DFT results

With r²SCAN+rVV10, we obtain for a surface Ga atom (bonded to 3 N, and to Ru of the adsorbate; 0.3 Å above the adsorbate-free surface's top heavy atom) beside intact adsorbed RuCp2 on bare (10-10) face of GaN (coverage 1.01 per nm²) (remark: partly dissociated, with a bond stretched by over 18%) a shortest bond length Ga-N of 2.01 Å, a longest bond length Ga-N of 2.02 Å and a bond length Ga-Ru (to the adsorbate) of 2.53 Å.